DFT results

DFT (PBEsol) gives a sheet of YNbSe6 (remark: doubtful) a work function of 5.51 eV.
DFT (LDA) predicts that the (11-20) surface of AlB2-type ZrB2 in P6/mmm (6.3 Å film) has a work function of 4.17 eV. Experiment gives ZrB2 (P6/mmm) a work function of 3.7 eV (probably effective work function, thermionic emission).